Computed values

According to transition-state theory on HSE06-D3(BJ)//r²SCAN+rVV10, the reaction O-H* + Ir(MeCp)(chd) → O-Ir(chd)* + MeCpH (Ir(MeCp)(chd) = (1,3-cyclohexadiene)(methylcyclopentadienyl)iridium) on methylated a-SiO2 slab modeling SiOCH, bearing 2.8 Si-CH3 groups and 1.4 OH groups per nm² (10 Pa gas pressure, 1.45 nm² cell) (remark: not checked against measurements; one patch of a glass that a learned potential made; the slab may have a lower form) has a −k_B d ln k_des/d(1/T) of the gaseous product at 250 °C of 1.21 eV and a log10 of the rate coefficient for desorption of the gaseous product in s⁻¹ at 250 °C of 6.7.
According to r²SCAN+rVV10, (1,3-cyclohexadiene)(p-cymene)ruthenium adsorbed on a full inhibitor layer of acetic acid (bound by AcOH → C2H3O2* + ½ H2; 5.6 per nm²), less one molecule per cell, on clean TiN(100) (surface cell area 1.78 nm²) (remark: not checked against measurements) has a molecular adsorption energy (negative if bound) of -1.10 eV.